Formula; Case; Functional; Remark; Result
a-InGaZnO4 (cooling rate 3 K/ps); "O atom (bonded to 2 In, 1 Ga and 1 Zn; 3.75 Å from the defect) at interstitial H (charge -1; as a hydroxyl; nearest metals In at 2.3 Å, Ga at 2.5 Å, In at 2.5 Å, Ga at 2.8 Å and Zn at 3.0 Å)"; r²SCAN; "such values missed their lab check; a learned potential made the glass; metals trap two of the electrons, and in HSE06 such forms are almost never as stable as charge +1"; "¹⁷O quadrupolar coupling constant C_Q -3.51 MHz; quadrupolar asymmetry parameter ηQ 0.17"
C2H2* → 2 CH* on B-precovered Ir(111) (23.3 B/nm²); lateral cell area: 1.03 nm²; harmonic transition-state theory on rev-vdW-DF2; "this method missed its lab check on clean surfaces' barriers; the surface itself rearranges; the layer rearranges into a lower form than its reference; the saddle has no imaginary mode on a rigid slab; the layer rearranges into a higher form than its reference, and a lower one may exist; the search may have missed a lower arrangement of the layer"; base-10 logarithm of the per-site reverse rate constant in s⁻¹ at 300 °C and unit coverages -8.1
methylated amorphous SiO2 (a model of SiOCH), with 2.8 Si-CH3 and 1.4 OH per nm²; "reaction EtSH → SEt* + H* (by S-H scission, opening one of the surface's Si-O bonds; EtSH = ethanethiol), 1.45 nm² cell, gas at 10 Pa"; transition-state theory on HSE06-D3(BJ)//r²SCAN+rVV10; "r2SCAN+rVV10 missed its lab check on sticking probabilities; one patch of a glass that a learned potential made; the slab may have a lower form"; "Ea(from adsorbed state, 250 °C) in the Arrhenius rate law 1.45 eV; log10(k/s⁻¹) from the adsorbed state at 250 °C -2.9; base-10 logarithm of the reverse rate coefficient in s⁻¹ at 250 °C 1.9; base-10 logarithm of the per-site forward rate in s⁻¹ at 250 °C, assuming no reverse reaction -8.7"
ZnMe2 adsorbed on Si(100)-(2×1), with one Cl on each dimer atom; molecular adsorption, coverage 0.85 nm⁻²; RPBE-D3//r²SCAN+rVV10; "not checked against measurements; at best metastable, as a reacted form is lower in r2SCAN+rVV10"; E_ads (negative for stable adsorption) -0.24 eV
decomposition of adsorbed CCH2CH2CCCHCHC to adsorbed CCH2CH2C and adsorbed CCHCHC on the Ru(0001) surface; -; optB88-vdW//rev-vdW-DF2; the same calculation in rev-vdW-DF2 missed its lab check; activation energy from the adsorbed reactant 0.75 eV
elementary step Ta(CH3)4Cl* + * → Ta(CH3)3Cl* + CH3* on Al-terminated Al3Ta(110); -; harmonic transition-state theory on optB88-vdW//rev-vdW-DF2; "the same calculation in rev-vdW-DF2 missed its lab check on barriers; the barrier may be too low, as DFT didn't follow the whole path"; "lg(k_fwd/s⁻¹) at 200 °C 12.7; lg(k_fwd/s⁻¹) at 300 °C 12.7; lg(k_fwd/s⁻¹) at 400 °C 12.8; base-10 logarithm of the per-site reverse rate constant in s⁻¹ at 300 °C and unit coverages 2.4"